| Compound | Space group | System | Theory | Remark | Result | observed |
|---|---|---|---|---|---|---|
| GaAlB2As4 | P-42m, tetragonal | - | DFT (PBEsol) | - | formation enthalpy 0.00 eV/atom | - |
| InAlLa2GeSi | Imm2, orthorhombic | under uniaxial strain of +0.75% in the [100] direction | DFT (PBEsol) | - | distance from aluminum to the furthest atom in its first coordination sphere 2.442 Å; avg. transverse strain εT -0.229 % | - |
| ZnLaSbS | P4/nmm, tetragonal | (100) biaxial strain, ε = -4.5% | r2SCAN meta-GGA | - | strain energy 14.97 meV per atom; half-trace of the in-plane stress tensor (compression negative) -2.262 GPa | - |
| GeSc2Se2Te2 | I-4m2 | - | PET-MAD-S 1.6 (machine-learned potential) | - | mean atomic volume 26.2 A^3/atom | - |
| LiNiBO3 | Cc | - | PBE+U | - | net magnetization 0.33 μB/atom | - |
| Ge5Si | P-3m1 | -1% biaxial strain in the (0001) plane | r2SCAN meta-GGA | - | cell parameter a 3.924 Å; lattice parameter c 19.70 Å; crystal density 4.948 g/cm^3; average nearest-neighbor distance 2.412 Å; minimum first-shell coordination distance d_min of Si 2.402 Å; distance from silicon to the furthest atom in its first coordination sphere 2.408 Å | - |
| rhombohedral bismuth | - | under 6 GPa pressure | DFT (PBE) | without LO-TO splitting | highest Γ-point phonon frequency 96 1/cm | Bi (rhombohedral, R-3m) at ambient pressure: highest zone-centre phonon 100 cm⁻¹ (inelastic neutron scattering) |
| SD-Li2PNO2 | - | (010) biaxial strain, ε = +3% | DFT (PBE) | - | mean electronic dielectric constant ε∞ 2.962; mean long-wavelength refractive index 1.721 | - |